Within DFT (r2SCAN), Pd3Ni7 (C2/m) is found to have a density of states within about 0.2 eV of the Fermi level of 1.188 states/eV per atom, a spin polarisation near the Fermi level of -77.58 % and a largest spin moment on one atom of 0.916 μB.